DFT (r2SCAN) gives Na2AlInSi4O12 [C2] (remark: doubtful: it includes the strain energy of another functional's geometry) an energy of formation of -2.8 eV/atom.
DFT-PBE gives HfSiC2 [P3m1] a lattice constant a of 3.321 Å and a lattice constant c of 16.74 Å.
PET-OMAD-S (machine-learned potential) predicts that Al4MoTi [C2/m] has a lowest optical phonon at the zone centre (negative if imaginary) of 134.4 cm⁻¹.
DFT-PBE predicts that PbGeCl4 [Pmn2_1] (remark: doubtful) has a lattice constant c of 12.30 Å.
DFT (r2SCAN) gives HfGe2 [Cmcm] an energy of formation of -0.5 eV/atom.
DFT (LDA) gives an ultrathin sheet of FeCuI4 [P2/m] (2-layer-thick film) a density of states within about 0.2 eV of the Fermi level of 1.060 states/eV per atom, a spin polarisation near the Fermi level of -36.40 % and a largest spin moment on one atom of 3.453 μB.
hybrid DFT (HSE06) predicts that a (010) thin film of ordered Hf0.5Zr0.5O2 (~7 Å thick ({100} of the parent tetragonal lattice)) has an ionization energy of 6.9 eV.
vdW-DF2 gives the (001) surface of rock-salt CdS [Fm-3m] (10.8 Å film) a surface energy of 0.4 J/m2.
PBEsol+D3(BJ) predicts that Te at the I position (TeI) in AgO4I [I-42m] (-1% biaxial strain in the (001) plane (indexed on the ordered cell), 25% Te doping) (remark: doubtful) has a net spin moment of the cell of 1 μB and a largest spin moment on one atom of 0.178 μB.
DFT (LDA) gives the (11-20) surface of NaAlSSe [R3m] (12.6 Å film) a calculated smallest direct gap of 1.875 eV.
DFT-PBE predicts that a sheet of Pt3SSe5 [P31m] (3 layers) (remark: doubtful) has an electron affinity of 4.9 eV.
DFT-PBEsol predicts that In5GaAl2P6Sb2 [Fmm2] (remark: doubtful) has a hole mass (harmonic mean over directions) of 0.273 m_e.
DFT (r2SCAN) gives Bi at the Ge position (BiGe) (site 3 of 6) in Ta5Sc5Ge6 [Pm] (16.7% Bi doping) a density of states within about 0.4 eV of the Fermi level of 0.634 states/eV per atom.
DFT-PBEsol predicts that a neutral missing Cr atom (VCr) in CrTiC2 [R-3m] (28-atom supercell) has a density of states within about 0.4 eV of the Fermi level of 0.491 states/eV per atom.
DFT-PBE predicts that neutral Si on the Ge site (SiGe) (site 2 of 4) in ordered Si0.125Ge0.875 [Cmm2] (32-atom supercell at -1% equibiaxial strain parallel to (110), Si-rich growth conditions) (remark: doubtful: it includes the strain energy of another functional's geometry) has a defect formation energy of 0.0 eV.
DFT-PBE predicts that Sb2SeTe2 [Cm] has an energy of formation of -0.2 eV/atom.